Simulation summary

Ti2WSi2 [P4/mbm] was studied in r2SCAN, where its a-axis lattice constant equals 6.511 Å, its c lattice constant equals 3.459 Å, its mass density equals 7.604 g cm⁻³, its mean NN distance equals 2.466 Å and its average distance from Ti to its 6 nearest neighbors equals 2.593 Å. Nb substituting for Ti (site 2 of 2) in HfZrTi2N4 [P4mm] (1 in 8) was studied in r2SCAN, where its substitutional energy equals 1.36 eV. AgZr4 [#87] was studied in r2SCAN (remark: doubtful: it includes the strain energy of another functional's geometry), where its E_form equals 0.04 eV atom⁻¹. A neutral Mg vacancy (6-fold site) in Mg2Pd [I41/amd] (48-atom cell) was studied in optB88-vdW, where its mean density of states in a window of roughly ±0.4 eV centred on EF equals 0.377 states/eV per atom.